formula, system, theory, remark, mean Born effective charge of Na along a [e], mean Born effective charge of Na along b [e], mean Born effective charge of Na along c [e], mean Born effective charge of Sr along a [e], mean Born effective charge of Sr along b [e], mean Born effective charge of Sr along c [e]
Ruddlesden-Popper Sr4Ti3O10 supercell (2 f.u.) containing 1 La and 1 Na on the Sr sublattice, "lowest arrangement found, stress-free, space group P1, the ideal Ruddlesden-Popper cell's axes a ≤ b", PBEsol on r²SCAN+rVV10 geometries, not checked against measurements; the Ruddlesden-Popper cell can't hold tilts that may lower it, 1.13, 1.11, 1.42, 2.44, 2.47, 2.72